Calculated properties

We ran r²SCAN on an O atom (bonded to 1 Ga and 2 Zn; 3.39 Å from the defect) at an O vacancy (charge 0; the missing O was bonded to 1 In and 2 Ga; nearest metals Ga at 1.7 Å, In at 2.0 Å, Ga at 2.1 Å, Ga at 3.0 Å and Zn at 3.3 Å) in InGaZnO4 quenched into the amorphous state at 270 K ps⁻¹ (remark: not checked against measurements; a learned potential made the glass; with the core hole its sign may differ) and found that its initial-state oxygen 1s core-electron binding energy minus its mean value in the film without defects is -0.32 eV and its defect-induced initial-state shift in the O 1s binding energy of the same atom is -0.16 eV.